[RPBE ΔSCF on r2SCAN+rVV10 geometries] bare θ-TaN(0001), ending in Ta, N atom (in C4H12NSi; bonded to 2 C and Si, and to Ta of the surface) of reacted SiMe3(NMe2) (split into C4H12NSi (on Ta), CH2 (on Ta) and H (on Ta)), 1.12 nm⁻² coverage (remark: its lab check passed, but had no case like this; the surface is metastable, as it has a lower form; other products may be lower): N 1s binding energy (referenced to the Fermi level, calibrated to one measured line) = 399.05 eV, N 1s binding energy shift relative to the substrate peak = 1.03 eV
[PBEsol ΔSCF on r2SCAN+rVV10 geometries] GaN(101̄0) with 1 ML of NH₂ on Ga and 1 ML of H on N (1 ML = one per top-layer atom of that element), surface N atom (bonded to 3 H and Ga; donating an H bond to F, donating an H bond to N; 0.1 Å above the adsorbate-free surface's top heavy atom) beside reacted HF (split into F (with no bond to the surface) and H (on N)), 1.01 nm⁻² coverage (remark: its lab check passed, but had no case like this; other products may be lower): N 1s binding energy (referenced to the vacuum level of the adsorbate-free surface, calibrated to one measured line) = 403.77 eV, N 1s binding energy shift relative to the substrate peak = 2.54 eV
[RPBE ΔSCF on r2SCAN+rVV10 geometries] bare Co(0001) surface, N atom (bonded to 3 H, and to Co of the surface) of intact adsorbed NH3, 1.19 nm⁻² coverage: N 1s binding energy (referenced to the Fermi level, calibrated to one measured line) = 399.98 eV
[r2SCAN ΔSCF on r2SCAN+rVV10 geometries] (2×1)-reconstructed Ge(100) surface with each dimer atom capped by one H, N atom (in C6H14N; bonded to 2 C, and to Ge of the surface) of the adsorbed product of the step Ge-H* + SiH3(NiPr2) → Ge-NiPr2* + SiH4, 0.78 nm⁻² coverage (remark: the product may have lower forms): N 1s binding energy (referenced to the vacuum level of the adsorbate-free surface, calibrated to one measured line) = 402.05 eV
[PBEsol ΔSCF on r2SCAN+rVV10 geometries] clean m-HfO₂(1̄11), N atom (bonded to 2 C and Zr, and to Hf of the surface; N-C 1.46 to 1.48 Å, N-Zr 2.37 Å, N-surface Hf 2.37 Å) of intact adsorbed ZrCp(NMe2)3, 0.76 nm⁻² coverage (remark: its lab check passed, but had no case like this): N 1s binding energy (referenced to the vacuum level of the adsorbate-free surface, calibrated to one measured line) = 403.35 eV
[r2SCAN ΔSCF on r2SCAN+rVV10 geometries] amorphous Si2N2O with 1.7 NH2, 3.4 OH and 3.4 NH per nm², surface N atom (bonded to 2 Si, and to O of the adsorbate; 2.8 Å below the adsorbate-free surface's top heavy atom) beside adsorbed atomic O, coverage 0.85 per nm² (remark: its lab check passed, but had no case like this; one small patch, and a learned potential made the glass; the surface is metastable, as it has a lower form; a bond of the surface opens): N 1s binding energy (referenced to the vacuum level of the adsorbate-free surface, calibrated to one measured line) = 403.61 eV, N 1s binding energy shift relative to the substrate peak = 1.41 eV, N 1s initial-state shift vs. the substrate line = 1.36 eV, final-state relaxation term in BE(N 1s) − BE(substrate N 1s) = 0.05 eV
[r2SCAN ΔSCF on r2SCAN+rVV10 geometries] bare Ta(110), N atom (bonded to 2 C and Si, and to Ta of the surface) of intact adsorbed SiMe3(NMe2), coverage 0.81 per nm² (remark: its lab check passed, but had no case like this): N 1s binding energy (referenced to the Fermi level, calibrated to one measured line) = 399.72 eV
[PBEsol ΔSCF on r2SCAN+rVV10 geometries] AlN(101̄0) with 1 ML of NH₂ on Al and 1 ML of H on N (1 ML = one per top-layer atom of that element), N atom (bonded to 2 C and Hf; accepting an H bond from N; one of 3 alike) of intact adsorbed Hf(NMe2)4, 1.08 nm⁻² coverage (remark: its lab check passed, but had no case like this): N 1s binding energy (referenced to the vacuum level of the adsorbate-free surface, calibrated to one measured line) = 401.65 eV, N 1s binding energy shift relative to the substrate peak = 0.71 eV
[r2SCAN ΔSCF on r2SCAN+rVV10 geometries] amorphous InGaZnO₄ with 6.9 OH groups/nm², N atom (in C4H12HfN2; bonded to 2 C and Hf) of the adsorbed product of the step O-H* + O-Hf(NMe2)3* → (O)2Hf(NMe2)2* + HNMe2 (earlier: Hf(NMe2)4 binds at O-H and loses NMe2 as HNMe2), 0.86 nm⁻² coverage (remark: its lab check passed, but had no case like this; one small patch, and a learned potential made the glass; the surface is metastable, as it has a lower form; the product may have lower forms): N 1s binding energy (referenced to the vacuum level of the adsorbate-free surface, calibrated to one measured line) = 402.26 eV
[PBEsol ΔSCF on r2SCAN+rVV10 geometries] clean (101̄0) surface of β-Si₃N₄, surface N atom (bonded to 3 Si; 2.0 Å below the adsorbate-free surface's top heavy atom; N-Si 1.75 to 1.77 Å; one of 2 alike) beside intact adsorbed SiMe3(NMe2), 0.76 nm⁻² coverage (remark: its lab check passed, but had no case like this; a bond of the surface opens): N 1s binding energy (referenced to the vacuum level of the adsorbate-free surface, calibrated to one measured line) = 403.36 eV, N 1s binding energy shift relative to the substrate peak = -0.30 eV
[r2SCAN ΔSCF on r2SCAN+rVV10 geometries] hydroxylated α-Al2O3(0001), with 15.3 bridging OH per nm², N atom (in a molecule with no bond to the surface; bonded to 2 H and C; accepting an H bond from O, donating an H bond to O) of intact adsorbed BuNH2, coverage 0.73 per nm²: N 1s binding energy (referenced to the vacuum level of the adsorbate-free surface, calibrated to one measured line) = 403.86 eV
[HSE06 ΔSCF on r2SCAN+rVV10 geometries] bare monoclinic ZrO2(-111), N atom (bonded to 3 H, and to Zr of the surface; donating an H bond to O) of intact adsorbed NH3, coverage 0.75 per nm² (remark: its lab check passed, but had no case like this): N 1s binding energy (referenced to the vacuum level of the adsorbate-free surface, calibrated to one measured line) = 405.54 eV
[LAK ΔSCF on r2SCAN geometries] m-phase HfO₂(010) film between TiN(001) contacts with 7.5 added oxygen atoms per square nanometer, N atom (bonded to 1 N at 1.40 Å and 3 Ti at 2.00 to 2.08 Å; bonded to the added N; in the electrode's outer plane) at interstitial N (in the electrode's outer plane) in a stack (remark: atoms' shifts narrowly missed their lab check; one small model of the interface; includes a wider rearrangement of the stack): N 1s BE (vs. E_F, calibrated to one measured line) = 397.34 eV, N 1s core-electron binding energy (CEBE) minus its mean inside the electrode without the defect = 0.34 eV
[PBEsol ΔSCF on HSE06 geometries] amorphous InGaZn₄O₇ capped with amorphous Al₂O₃, added N atom (bonded to 2 Al at 1.84 to 1.94 Å, 1 Ga at 1.97 Å and 1 Zn at 2.00 Å; 1.2 Å into the amorphous Al2O3 from the interface) at an O vacancy with 2 N in place of 2 O beside it (charge +3; spin moment 1 μB; 1.3 Å into the amorphous Al2O3 from the interface) in a stack (remark: atoms' shifts narrowly missed their lab check; one small model of the interface; the mean of any spin-split line; includes a wider rearrangement of the stack; atoms move off their sites): core-level N 1s binding energy (on a scale that puts the mean O 1s line of the amorphous Al2O3 at 531 eV, calibrated to one measured line of each element) = 397.52 eV
[PBEsol ΔSCF on r2SCAN+rVV10 geometries] (101) surface of α-cristobalite SiO₂ with a single-silanol density of 4.9 nm⁻², N atom (in C9H17N2O3Zr; bonded to 2 C and Zr; one of 2 alike) of the adsorbed product of the step O-Zr(C5H5)(NMe2)2* + O3 → O-Zr(NMe2)2(C5H5O3)* (earlier: ZrCp(NMe2)3 binds at O-H and loses NMe2 as HNMe2), 0.61 nm⁻² coverage (remark: its lab check passed, but had no case like this; the product may have lower forms): N 1s binding energy (referenced to the vacuum level of the adsorbate-free surface, calibrated to one measured line) = 403.44 eV
[PBEsol ΔSCF on r2SCAN+rVV10 geometries] clean TiN(100), N atom (in C6H18N3Zr; bonded to 2 C and Zr, and to Ti of the surface; one of 2 alike) of the adsorbed product of the step Zr(NMe2)4 → Zr(NMe2)3* + NMe2*, 0.86 nm⁻² coverage (remark: its lab check passed, but had no case like this; the program warned about the relaxation's electronic state; the product may have lower forms; the hole is probably overscreened in this small cell): N 1s binding energy (referenced to the Fermi level, calibrated to one measured line) = 399.17 eV, N 1s binding energy shift relative to the substrate peak = 1.74 eV
[RPBE ΔSCF on r2SCAN+rVV10 geometries] bare Mo(110) surface, N atom (in C10H24N3W; bonded to C and W, and to Mo of the surface) of reacted W(NtBu)2(NMe2)2 (split into C10H24N3W (on Mo) and C2H6N (on Mo)), 0.65 nm⁻² coverage (remark: its lab check passed, but had no case like this; other products may be lower): N 1s binding energy (referenced to the Fermi level, calibrated to one measured line) = 397.33 eV
[r2SCAN ΔSCF on r2SCAN+rVV10 geometries] bare Ir(111) surface, N atom (in C4H12N2Ti; bonded to 2 C and Ti, and to Ir of the surface) of the adsorbed product of the step Ti(NMe2)3* → Ti(NMe2)2* + NMe2* (earlier: Ti(NMe2)4 dissociates at its bond to NMe2), 0.98 nm⁻² coverage (remark: its lab check passed, but had no case like this; the product may have lower forms): N 1s binding energy (referenced to the Fermi level, calibrated to one measured line) = 398.48 eV
[HSE06 ΔSCF on r2SCAN+rVV10 geometries] (2×1)-reconstructed Si(100) surface with each dimer atom capped by one F, N atom (bonded to 2 C and Sn, and to Si of the surface) of intact adsorbed Sn(NMe2)4, 0.85 nm⁻² coverage (remark: its lab check passed, but had no case like this; at best metastable, as a reacted form is lower): N 1s binding energy (referenced to the vacuum level of the adsorbate-free surface, calibrated to one measured line) = 405.55 eV
[r2SCAN ΔSCF] amorphous SiO₂ sandwiched between TaN(001) electrodes with 4.0 additional O atoms/nm², N atom (bonded to 5 Ta at 2.03 to 2.17 Å; 3.2 Å from the defect's centre; 2.7 Å into the electrode from the electrode's outer plane) at interstitial O (3.3 Å into the electrode from the electrode's outer plane) in a stack (remark: atoms' shifts narrowly missed their lab check; one small model of the interface; includes a wider rearrangement of the stack): N 1s BE (vs. E_F, calibrated to one measured line) = 397.28 eV, N 1s core-electron binding energy (CEBE) minus its mean inside the electrode without the defect = -0.76 eV
[HSE06 ΔSCF on r2SCAN+rVV10 geometries] surface-hydroxylated anatase TiO₂(001) (4.7 OH_t/nm²), N atom (bonded to 2 H and C, and to Ti of the surface) of intact adsorbed BuNH2, 0.78 nm⁻² coverage (remark: the real surface's full reconstruction is left out; at best metastable, as a reacted form is lower): N 1s binding energy (referenced to the vacuum level of the adsorbate-free surface, calibrated to one measured line) = 405.42 eV
[r2SCAN ΔSCF on r2SCAN+rVV10 geometries] clean wz-ZnO(101̄0) surface, N atom (in C2H6N; bonded to 2 C, and to 2 Zn of the surface) of the adsorbed product of the step SiH(NMe2)3 → SiH(NMe2)2* + NMe2*, 0.75 nm⁻² coverage (remark: its lab check passed, but had no case like this; the product may have lower forms): N 1s binding energy (referenced to the vacuum level of the adsorbate-free surface, calibrated to one measured line) = 402.88 eV
[PBEsol ΔSCF on r2SCAN+rVV10 geometries] Ru(0001)-p(2×2)-O (θ = 1/4, hcp sites), N atom (bonded to 2 C and Hf, and to Ru of the surface; one of 2 alike) of intact adsorbed Hf(NEtMe)4, 0.57 nm⁻² coverage (remark: its lab check passed, but had no case like this): N 1s binding energy (referenced to the Fermi level, calibrated to one measured line) = 398.12 eV
[RPBE ΔSCF on r2SCAN+rVV10 geometries] bare Cu(111), N atom (in C2H6N; bonded to 2 C, and to 2 Cu of the surface) of the adsorbed product of the step Ta(NMe2)5 → Ta(NMe2)4* + NMe2*, coverage 1.14 per nm² (remark: its lab check passed, but had no case like this; the product may have lower forms; the hole is probably overscreened in this small cell): N 1s binding energy (referenced to the Fermi level, calibrated to one measured line) = 397.90 eV
[RPBE ΔSCF on r2SCAN+rVV10 geometries] clean NiSi(010) slab (Miller indices referred to the Pnma cell with b shortest), N atom (bonded to H and 2 C, and to Si of the surface) of intact adsorbed pyrrole, 0.89 nm⁻² coverage (remark: its lab check passed, but had no case like this; the thin slab distorts; the surface is metastable, as it has a lower form): N 1s binding energy (referenced to the Fermi level, calibrated to one measured line) = 400.55 eV
[HSE06 ΔSCF on r2SCAN+rVV10 geometries] (100)-oriented Si₀.₅Ge₀.₅ with a bare surface (tilted dimers, p(2×2) superstructure), N atom (in C9H17HfN2; bonded to 2 C and Hf; one of 2 alike) of reacted HfCp(NMe2)3 (split into C9H17HfN2 (on Ge) and C2H6N (on Si)), 0.82 nm⁻² coverage (remark: its lab check passed, but had no case like this; one random arrangement of the alloy; other products may be lower): N 1s binding energy (referenced to the vacuum level of the adsorbate-free surface, calibrated to one measured line) = 403.10 eV
[PBEsol ΔSCF on r2SCAN+rVV10 geometries] clean GaAs(110), N atom (bonded to 2 H and N, and to Ga of the surface) of intact adsorbed N2H4, 0.74 nm⁻² coverage (remark: its lab check passed, but had no case like this): N 1s binding energy (referenced to the vacuum level of the adsorbate-free surface, calibrated to one measured line) = 405.73 eV
[PBEsol ΔSCF on r2SCAN+rVV10 geometries] bare InP(110), N atom (in C6H18N3Sn; bonded to 2 C and Sn) of reacted Sn(NMe2)4 (split into C6H18N3Sn (on In) and C2H6N (on P)), coverage 0.68 per nm² (remark: its lab check passed, but had no case like this; other products may be lower): N 1s binding energy (referenced to the vacuum level of the adsorbate-free surface, calibrated to one measured line) = 402.42 eV
[RPBE ΔSCF on r2SCAN+rVV10 geometries] bare Rh(111) surface, N atom (bonded to O and Co) of intact adsorbed Co(CO)3(NO), 1.01 nm⁻² coverage (remark: its lab check passed, but had no case like this; at best metastable, as a reacted form is lower): N 1s binding energy (referenced to the Fermi level, calibrated to one measured line) = 400.26 eV
[HSE06 ΔSCF on r2SCAN+rVV10 geometries] amorphous Ta₂O₅ with 4.7 OH groups/nm², N atom (in C8H20N2OTa; bonded to C and Ta) of the adsorbed product of the step O-Ta(NtBu)(NEt2)2* + H2O → O-Ta(NtBu)(NEt2)(OH)* + HNEt2 (earlier: Ta(NtBu)(NEt2)3 binds at O-H and loses NEt2 as HNEt2), 0.79 nm⁻² coverage (remark: its lab check passed, but had no case like this; one small patch, and a learned potential made the glass; the surface is metastable, as it has a lower form; the product may have lower forms): N 1s binding energy (referenced to the vacuum level of the adsorbate-free surface, calibrated to one measured line) = 401.72 eV
[r2SCAN ΔSCF on HSE06 geometries] amorphous InGa₃Zn₂O₈ capped with amorphous HfO₂, added N atom (bonded to 2 Ga at 1.90 to 1.99 Å, 1 Zn at 1.95 Å and 1 Hf at 2.39 Å; 0.7 Å into the amorphous InGa3Zn2O8 from the interface) at an O vacancy with 2 N in place of 2 O beside it (charge 0; 0.2 Å into the amorphous InGa3Zn2O8 from the interface) in a stack (remark: atoms' shifts narrowly missed their lab check; one small model of the interface; includes a wider rearrangement of the stack; atoms move off their sites): N 1s BE vs. amorphous InGa₃Zn₂O₈ VBM (calibrated to one measured line) = 394.99 eV
[r2SCAN ΔSCF on r2SCAN+rVV10 geometries] zinc-blende ZnS(110) surface with one H₂S for every top-layer Zn, a third of them dissociated into SH and H, N atom (in NH4, which has no bond to the surface; bonded to 4 H; donating 3 H bonds to S) of reacted NH3 (turned into NH4 (with H from the slab, with no bond to the surface)), 0.82 nm⁻² coverage (remark: its lab check passed, but had no case like this; the surface is metastable, as it has a lower form; other products may be lower): N 1s binding energy (referenced to the vacuum level of the adsorbate-free surface, calibrated to one measured line) = 407.10 eV